Computed values

- CH3C(CH)CHC(CH)CH3(ads) on Ru(10-15): rev-vdW-DF2 closest C(ads)–Ru(surf) contact 2.04 angstrom, longest C–C bond in the adsorbed species 1.51 angstrom